DFT results

Calculations on AgSbSeS [Pnma, orthorhombic] with r2SCAN+D4 yield an average volume per atom of 25.1 Å³/atom.

Calculations on Ti₁₁Mo₁₀Al₅₉ intermetallic [C2/m, monoclinic] with DFT (r2SCAN) yield an average volume per atom of 15.3 Å³/atom.

With r2SCAN+U, we obtain for Ce6Cu2ZrO16 [Fddd] an average volume per atom of 12.8 Å³/atom.

With DFT (r2SCAN), we obtain for LaCdAsO [R3̄m, rhombohedral] an average volume per atom of 21.5 Å³/atom.

Calculations on La₃GeSe₂ [Immm, orthorhombic] with DFT (r2SCAN) yield an average volume per atom of 29.5 Å³/atom.

Calculations on KInGe₄Se₁₀ [I4̄, tetragonal] with r2SCAN+rVV10 yield an average volume per atom of 35.8 Å³/atom.

Calculations on Ti5Si [R32] with DFT (r2SCAN) yield an average volume per atom of 16.2 Å³/atom.

With hybrid DFT (HSE06), we obtain for LiCuZnSiS₄ [I4̄, tetragonal] an average volume per atom of 18.7 Å³/atom.

Calculations on the lead hafnium oxide PbHf₃O₈ [P2, monoclinic] with DFT (r2SCAN) yield an average volume per atom of 12.6 Å³/atom.

Calculations on Pt7RhO15F [R3] with B3LYP yield an average volume per atom of 10.2 Å³/atom.

Calculations on Sc2Zr8O19 [P-4m2] with r2SCAN+rVV10 yield an average volume per atom of 11.3 Å³/atom.

Calculations on KTa3MoSi8N16 [P-6m2] with DFT (r2SCAN) yield an average volume per atom of 12.4 Å³/atom.

Calculations on Cu₁₆Cd₈Sn₇TcTe₂₄Se₈ [Cm, monoclinic] with r2SCAN+rVV10 yield an average volume per atom of 28.0 Å³/atom.

Calculations on the yttrium copper oxide YCu₂O₄ [C2/c, monoclinic] with hybrid DFT (HSE06) yield an average volume per atom of 10.8 Å³/atom.

With hybrid DFT (HSE06), we obtain for BeAl₂SiN₄ [I4̄2m, tetragonal] an average volume per atom of 9.4 Å³/atom.

With DFT (r2SCAN), we obtain for OsTe₁₅O₄₈ [R3̄, rhombohedral] an average volume per atom of 11.5 Å³/atom.